First-principles data

formula, space group, method, enthalpy of formation [eV/atom]
Ag1 Sr1 Te3 Y1, Pnma, r2SCAN meta-GGA, -1.42
Li2 N2 Si1, I-42d, r2SCAN meta-GGA, -1.12